First-principles data

Ca5Ga2N4 in Cmce | r2SCAN | magnetic moment 0.1 μB/atom
HfHg in P4/mmm | r2SCAN | magnetic moment 0.3 μB/atom
Cu4HgTe4 in Immm | r2SCAN+rVV10 | width of the hyperbolic range of photon energy 0.91 eV | chroma C* 17 | lightness L* 59 | redness a* 12 | yellowness b* -12 | least plasma energy over polarisations 0.59 eV
CsMoAsO6 in Ima2 | r2SCAN | volume 14 Å³/atom
CuHfTaS5 in P21/m | r2SCAN+rVV10 (remark: or more) | electron mass in the heaviest direction 50 mₑ
Ra2YSbO6 in Fm-3m | r2SCAN+rVV10 | lowest optical vibration at Γ 93 cm⁻¹ | highest vibration at Γ, with the longitudinal shift 733 cm⁻¹
LaZnGe in P-6m2 | PBEsol | resistivity at 300 K 82 μΩ cm
Li2ZrTeO6 in R3 | r2SCAN | largest coupling of a longitudinal thickness vibration 0.6 % | largest longitudinal piezoelectric strain coefficient 2.1 pC/N | largest longitudinal piezoelectric stress coefficient 0.47 C/m² | largest transverse coefficient e31,f of a clamped film 0.86 C/m² | largest longitudinal piezoelectric voltage coefficient 13.5 mV m/N | largest harvesting figure e31,f²/ε 3.6 GPa